Task: estimate the diffusion Monte Carlo on cohesion (with LDA's fixed nodes) result for orthorhombic Al₂Ba₃P₄ (Pnma, No. 62).
Answer: E_coh (DMC) 4.09 eV atom⁻¹

Task: estimate the DFT (r2SCAN) result for a (010) slab of orthorhombic cesium ruthenate (Pnma, No. 62).
Answer: surface energy γ 0.24 J/m²

Q: What does r2SCAN+rVV10 give for the (151) surface of FePt5 (Cmmm)?
A: The surface energy γ is 2.44 J/m².

Task: estimate the HSE06+D3 result for orthorhombic AlSbSe₃ (Cmc2₁, No. 36).
Answer: calculated lowest direct bandgap 2.04 eV, volumetric mass density 4.91 g/cm3 and formation energy with respect to competing phases 59 meV/atom